Simulation summary

With GGA-PBE, we obtain for Si substituting for Al (5-fold site) in LaAgAl3 (I4mm) (1 in 27) a density of states within about 0.4 eV of the Fermi energy of 0.318 states/eV per atom.

With rSCAN, we obtain for Al13Ge2P12As3 (P1) (far pair) a calculated maximum gap around the Fermi energy of 1.212 eV and a calculated E_gap (HOMO-LUMO) of 0.000 eV.